third transition state in the aqueous cleavage of the Si-Si bond of SiH2(OH)-SiH2CH3 (a cluster model of carbon-doped silicon) by F⁻, 3 further explicit waters, etchant at 1 mol/L, associative path; at this point: 2 H transfers; B3LYP-D4/C-PCM; silicon–silicon separation along the bond to the leaving group 4.162 Å; magnitude of the unstable-mode frequency 915 cm^-1
the first intermediate in the aqueous cleavage of the Si-Si bond of Si(SiH3)F2-SiH3 (a cluster model of silicon) by F⁻ with NH4⁺, 3 further explicit waters, etchant at 1 mol/L, its parts already together, associative path; at this point: adduct; B3LYP-D4/C-PCM; silicon–silicon separation along the bond to the leaving group 2.356 Å
intermediate in the aqueous oxidation of the Si-Si bond of Si(OH)3-SiH3 (a cluster model of silicon) by peracetic acid with HF, 3 further explicit waters, etchant at 1 mol/L, its parts already together, multistep oxidation; at this point: adduct; B3LYP-D4/C-PCM; silicon–silicon separation along the bond to the leaving group 2.350 Å
first intermediate in the aqueous cleavage of the Si-Si bond of SiH2F-SiH3 (a cluster model of silicon) by water, 3 further explicit waters, in pure water, associative path; at this point: adduct; B3LYP-D4/C-PCM; silicon–silicon separation along the bond to the leaving group 2.358 Å; new-bond length d(Si–O) 1.869 Å; bond angle between the newly attached and departing groups 92 °
second transition state in the aqueous oxidation of the Si-Si bond of SiH3-SiH3 (a cluster model of silicon) by H2O2 with NH3, 3 further explicit waters, etchant at 1 mol/L, its parts already together, multistep oxidation; at this point: Si-O forms, Si-Si breaks and O-O breaks; B3LYP-D4/C-PCM; silicon–silicon separation along the bond to the leaving group 2.450 Å; magnitude of the unstable-mode frequency 522 cm^-1
second transition state in the aqueous cleavage of the Si-Si bond of Si(SiH3)2(OH)-SiH3 (a cluster model of silicon) by NH3, 3 further explicit waters, etchant at 1 mol/L, direct path with no adduct; at this point: H transfer; B3LYP-D4/C-PCM; silicon–silicon separation along the bond to the leaving group 3.951 Å; magnitude of the unstable-mode frequency 1008 cm^-1
intermediate in the aqueous cleavage of the Si-Si bond of SiH(SiH3)(OH)-SiH3 (a cluster model of silicon) by HF, 3 further explicit waters, etchant at 1 mol/L, associative path; at this point: adduct; B3LYP-D4/C-PCM; silicon–silicon separation along the bond to the leaving group 2.349 Å; new-bond length d(Si–F) 1.944 Å; bond angle between the newly attached and departing groups 87 °
third transition state in the aqueous cleavage of the Si-Si bond of Si(OH)3-SiH3 (a cluster model of silicon) by OH⁻, 1 further explicit water, etchant at 1 mol/L, associative path; at this point: H transfer; B3LYP-D4/C-PCM; silicon–silicon separation along the bond to the leaving group 4.064 Å; magnitude of the unstable-mode frequency 1166 cm^-1
third transition state in the aqueous cleavage of the Si-Si bond of SiH(OH)2-SiH3 (a cluster model of silicon) by HF2⁻, 3 further explicit waters, etchant at 1 mol/L, associative path; at this point: H transfer; B3LYP-D4/C-PCM; silicon–silicon separation along the bond to the leaving group 4.082 Å; magnitude of the unstable-mode frequency 945 cm^-1
the intermediate in the aqueous oxidation of the Si-Si bond of Si(OH)-Si across the dimer of a nine-atom cage cut from Si(100) and capped with H (a cluster model of silicon) by H2O2, 3 further explicit waters, etchant at 1 mol/L, multistep oxidation; at this point: adduct; B3LYP-D4/C-PCM; silicon–silicon separation along the bond to the leaving group 2.401 Å
the intermediate in the aqueous cleavage of the Si-Si bond of Si(OH)2-Si on an edge of a ten-atom cage cut from silicon and capped with H, as on a (100) face (a cluster model of silicon) by water, 3 further explicit waters, in pure water, direct path with no adduct; at this point: with the bond broken and a new group on the center; B3LYP-D4/C-PCM; silicon–silicon separation along the bond to the leaving group 4.178 Å
fourth transition state in the aqueous cleavage of the Si-Si bond of Si(OH)F2-SiH3 (a cluster model of silicon) by HF2⁻, 3 further explicit waters, etchant at 1 mol/L, associative path; at this point: H transfer; B3LYP-D4/C-PCM; silicon–silicon separation along the bond to the leaving group 6.466 Å; magnitude of the unstable-mode frequency 462 cm^-1